| compound | symmetry | case | functional | electron affinity [eV] |
|---|---|---|---|---|
| LiHSeO3 | #19 | (001)-oriented surface, O-terminated, with H beneath, from the bulk band edges | r²SCAN | 1.9 |